Simulation summary

At the PBE0 level, cubic scandium oxide (space group Ia-3) shows a calculated min. direct gap of 6.47 eV, a density of 3.86 g/cm³ and a decomposition energy (negative if stable) of -992 meV/atom. Experiment gives it a band gap of 6.0 eV (approximate) and a density of 3.9 g/cm³.